Simulation summary

* YZnIn₂ intermetallic (No. 123), neutral Y on the In site, 32-atom supercell: HSE density of states within about 0.4 eV of the Fermi level 0.351 states/eV per atom
* NiFe intermetallic (No. 141), (001) slab, t_film = 12.4 Å: HSE (remark: doubtful) work function 4.34 eV